Simulation summary

We ran MACE-MPA-0 (machine-learned potential) on monoclinic Zn2CdOTe2 (Cm) and found that its average volume per atom is 23.9 Å^3/atom.
When trigonal titanium niobium chromium nitride (TiNbCrN3) (P-3m1) (P-3m1 order with 33% unlike pairs) is calculated with PET-OMat-S (machine-learned potential), the polycrystalline shear wave velocity is 4.244 km/s and the θ_D from elastic constants is 660.3 K.
When tetragonal lithium magnesium niobium oxide (Li2MgNb2O7) (I4/mmm) is calculated with PBE (remark: without LO-TO splitting), the highest Γ-point phonon frequency is 805 cm⁻¹.
When trigonal In4Te2SeS (P3m1) is calculated with r2SCAN+D3(BJ) (remark: doubtful: it includes the strain energy of another functional's geometry), the ΔE_f is -0.54 eV atom⁻¹.
We ran GW (G₀W₀@PBE) on 1T-HfS2 (P-3m1) (+1% biaxial strain in the (0001) plane, other dimensions held) and found that its theoretical E_g (direct) is 2.899 eV.
We ran r2SCAN on monoclinic strontium iron vanadium fluoride (SrFeVF10) (Pc) and found that its net spin moment is 0.00 μB per atom.
We ran PET-OMAD-S (machine-learned potential) on trigonal tantalum vanadium nitride (TaVN) (P3m1) and found that its G_H is 94.62 GPa, its E_Hill is 251.8 GPa, its elastic stiffness constant C11 is 409.4 GPa, its elastic stiffness constant C12 is 140.9 GPa, its elastic stiffness constant C13 is 183.3 GPa and its elastic stiffness constant C33 is 394.8 GPa.
We ran PBE on monoclinic TiSiN2O (Cc) (remark: doubtful) and found that its reciprocal of the direction-averaged inverse hole effective mass is 2.213 m_0.